Compound	Symmetry	System	Functional	Remark	Electron affinity [eV]	experiment
Br<sub>4</sub>Li<sub>2</sub>Mg	Cmmm	(010) face, Br termination above 2 Li, from the bulk band edges	DFT (r2SCAN)	-	1.85	-
La<sub>5</sub>Nb<sub>2</sub>O<sub>12</sub>	C2/m	(100) face, 2 La termination above 4 O, from the bulk band edges	hybrid DFT (HSE06)	The ionisation energy lies outside the usual range, so it may be wrong	0.21	-
Cu<sub>2</sub>O<sub>2</sub>S<sub>2</sub>Sr<sub>2</sub>Zn	I4/mmm	(101) face, half a layer of ZnO termination above S, from the bulk band edges	DFT (r2SCAN)	-	2.83	-
H<sub>3</sub>O<sub>8</sub>VY<sub>3</sub>	P2<sub>1</sub>/m	(10-1) face, Y termination above O<sub>3</sub>H<sub>2</sub>, from the bulk band edges	hybrid DFT (HSE06)	-	1.13	-
BeSe<sub>4</sub>Zn<sub>3</sub>	P-43m	(100) face, half a layer of Zn termination above 2 Se, from the bulk band edges	DFT (r2SCAN)	-	3.13	-
BaN<sub>8</sub>OSi<sub>6</sub>	Imm2	(110) face, half a layer of Ba termination above N, from the bulk band edges	hybrid DFT (HSE06)	-	-0.10	-
Sb<sub>2</sub>Se<sub>2</sub>Te	R-3m	(01-18) face, Se termination above Sb, from the bulk band edges	hybrid DFT (HSE06)	-	4.16	-
AlTaO4	Pbcn	(001) surface, ending in 2 O over AlTa, from the bulk band edges	DFT (r2SCAN)	-	4.21	-
B<sub>2</sub>Ba<sub>2</sub>MgS<sub>6</sub>	C2/m	(20-1) face, S termination above B, from the bulk band edges	DFT (r2SCAN)	-	3.41	-
Ba3LaRu2O9	P63/mmc	(0001) surface, ending in half a plane of La over 3 O, from the bulk band edges	DFT (r2SCAN)	-	1.36	-
T′-CuLa<sub>2</sub>O<sub>4</sub>	I4/mmm	(001) face, half a layer of CuO<sub>2</sub> termination above La, from the bulk band edges	DFT (r2SCAN)	-	5.83	-
SnGeTe2	Pnma	(001) surface, ending in Ge over Te, from the bulk band edges	r2SCAN+rVV10	-	4.32	-
Al<sub>2</sub>BaO<sub>4</sub>	P2<sub>1</sub>2<sub>1</sub>2<sub>1</sub>	(101) face, Ba<sub>4</sub>O<sub>4</sub> termination above O, from the bulk band edges	hybrid DFT (HSE06)	-	0.07	-
Cl<sub>7</sub>KMo<sub>2</sub>O<sub>2</sub>	C2/c	(010) face, Cl (out of KCl<sub>3</sub>) termination above O<sub>2</sub>Cl<sub>2</sub>, 2 Mo, 2 Cl, KCl<sub>2</sub> (out of KCl<sub>3</sub>) and KCl<sub>3</sub>, from the bulk band edges	hybrid DFT (HSE06)	-	5.02	-
calcite-type BO<sub>3</sub>V	-	(01-18) face, O termination above VBO, from the bulk band edges	r2SCAN+U	-	4.50	-
Cd<sub>2</sub>SeTe<sub>2</sub>Zn	Cmc2<sub>1</sub>	(310) face, CdTe termination above CdZnTeSe, from the bulk band edges	hybrid DFT (HSE06)	-	4.12	-
CuO<sub>6</sub>RhSr<sub>3</sub>	C2/c	(010) face, Sr<sub>2</sub>O<sub>2</sub> termination above Sr, from the bulk band edges	DFT (r2SCAN)	-	2.62	-
BaOSZn	Cmcm	(010) face, S termination above Ba, from the bulk band edges	DFT (r2SCAN)	-	3.03	-
Cs3AlO3	P21/c	(110) surface, ending in Cs over Cs, O (out of CsO), CsO, Cs, AlO, O, AlO, Cs, O (out of CsO) and CsO, from the bulk band edges	hybrid DFT (HSE06)	-	-0.51	-
BaCuTeF	P4/nmm	(101) surface, ending in Te over CuF, from the bulk band edges	DFT (r2SCAN)	-	2.77	-
double perovskite MnNiO<sub>6</sub>Y<sub>2</sub>	-	(111) face, 3 O termination above O, from the bulk band edges	hybrid DFT (HSE06)	-	4.05	-
F<sub>6</sub>NbV	P-1	(011) face, F termination above 2 F, from the bulk band edges	r2SCAN+U	-	4.30	-
F<sub>4</sub>ORe	C2/c	(001) face, O termination above F and ReF<sub>2</sub>, from the bulk band edges	hybrid DFT (HSE06)	-	4.90	-
ordered Ge<sub>0.3125</sub>Si<sub>0.6875</sub>	Cm	(100) face, GeSi<sub>3</sub> termination above Ge<sub>2</sub>Si<sub>2</sub>, GeSi<sub>3</sub> and GeSi<sub>3</sub>, from the bulk band edges	hybrid DFT (HSE06)	-	4.03	-
Cs3HgCl5	Pnma	(011) surface, ending in Cl over Cl and Hg, from the bulk band edges	hybrid DFT (HSE06)	-	3.39	-
Ba2FeSbS5	Pnma	(100) surface, ending in S over Sb, from the bulk band edges	hybrid DFT (HSE06)	-	4.04	-
MoO<sub>5</sub>P	P4/n	(001) face, O termination above Mo and 4 O, from the bulk band edges	r2SCAN+U+rVV10	-	5.26	-
S<sub>2</sub>Sn	P6<sub>3</sub>/mmc	(0001) face, S termination above Sn, from the bulk band edges	r2SCAN+rVV10	-	5.36	S2Sn (P-3m1): electron affinity 4.16 eV (single crystal, 300 K, slight surface contamination, possible band bending, XPS and IPES)
ZnInVF6	C2	(10-1) surface, ending in F over ZnInVF4, from the bulk band edges	r2SCAN+U	-	4.55	-
CuGaSSe	I2<sub>1</sub>2<sub>1</sub>2<sub>1</sub>	(110) face, CuGaS<sub>2</sub> termination above CuGaSe<sub>2</sub>, from the bulk band edges	DFT (r2SCAN)	-	4.33	-
Mg4VO5	I4/m	(110) surface, ending in half a plane of VO over MgO, from the bulk band edges	r2SCAN+U	-	0.10	-
double perovskite NiO<sub>6</sub>Sr<sub>2</sub>U	-	(001) face, Sr<sub>2</sub>O<sub>2</sub> termination above 2 O, from the bulk band edges	r2SCAN+U	-	1.90	-